Computed values

We ran r2SCAN+rVV10 on the (110) surface plane of cubic TiNiCuAl (space group F-43m) (slab thickness = 6.2 Å) (remark: doubtful: it includes the strain energy of another functional's geometry) and found that its surface energy σ is 2.26 J/m^2. When the (001) surface plane of monoclinic MoSi2O6 (space group C2/c) (slab thickness = 9.7 Å) is calculated with PET-MAD-S 1.6 (machine-learned potential), the surface energy σ is 1.65 J/m^2. We ran MACE-MPA-0 (machine-learned potential) on the (11-20) surface plane of hexagonal ScAuIn (space group P-6m2) (slab thickness = 7.0 Å) and found that its surface energy σ is 1.03 J/m^2. We ran vdW-DF2 on the (001) surface plane of monoclinic CdGa2GeO6 (space group C2/c) (slab thickness = 5.2 Å) (remark: doubtful: it includes the strain energy of another functional's geometry) and found that its surface energy σ is 0.71 J/m^2. We ran HSE12 on the (100) surface plane of orthorhombic ordered HgSe0.5Te0.5 (space group Pmn2_1) (slab thickness = 6.7 Å) (remark: doubtful: it includes the strain energy of another functional's geometry) and found that its surface energy σ is 0.16 J/m^2. We ran optB88-vdW on the (110) surface plane of tetragonal Hf4CN (space group I4_1md) (slab thickness = 10.7 Å) (remark: doubtful: it includes the strain energy of another functional's geometry) and found that its surface energy σ is 2.71 J/m^2. We ran LDA on the (010) surface plane of orthorhombic CaAuInGa (space group Cmc2_1) (slab thickness = 5.3 Å) (remark: doubtful: it includes the strain energy of another functional's geometry) and found that its surface energy σ is 1.01 J/m^2. When the (11-20) surface plane of hexagonal LaZnAsN (space group P6_3mc) (slab thickness = 10.0 Å) is calculated with HSE (remark: doubtful: it includes the strain energy of another functional's geometry), the surface energy σ is 0.72 J/m^2. When the (100) surface of NiZrP2 (space group P4/nmm) (7.2 Å film) is calculated with AM05 (remark: doubtful: it includes the strain energy of another functional's geometry), the surface energy σ is 1.90 J/m^2. We ran PET-OMat-S (machine-learned potential) on the (110) surface plane of cubic Ti3Ru (space group Fm-3m) (slab thickness = 6.6 Å) and found that its surface energy σ is 1.68 J/m^2. We ran HSE on the (001) surface plane of orthorhombic Ti2Ni3 (space group Cmcm) (slab thickness = 8.5 Å) (remark: doubtful: it includes the strain energy of another functional's geometry) and found that its surface energy σ is 2.00 J/m^2. When the (001) surface of AuCu3Al2 (space group I41/amd) (17.2 Å film) is calculated with r2SCAN+rVV10, the surface energy σ is 2.03 J/m^2. When the (11-20) surface plane of rhombohedral Sc2C (space group R-3m) (slab thickness = 13.2 Å) is calculated with BEEF-vdW (remark: doubtful: it includes the strain energy of another functional's geometry), the surface energy σ is 1.72 J/m^2. When the (10-10) surface plane of hexagonal HfAuAl (space group P-62m) (slab thickness = 5.8 Å) is calculated with HSE (remark: doubtful: it includes the strain energy of another functional's geometry), the surface energy σ is 2.21 J/m^2. When the (100) surface plane of tetragonal BaMgPtGe2 (space group I-4m2) (slab thickness = 8.8 Å) is calculated with r2SCAN+SOC (remark: doubtful: it includes the strain energy of another functional's geometry), the surface energy σ is 0.84 J/m^2. When the (10-10) surface plane of hexagonal La3IrNi2Sn3 (space group P-62m) (slab thickness = 19.2 Å) is calculated with MACE-MPA-0 (machine-learned potential), the surface energy σ is 1.01 J/m^2.